DFT results

When cubic NaPrTe2 in Fd-3m is calculated with r²SCAN (remark: 4f levels left out), the calculated energy band gap is 1.38 eV.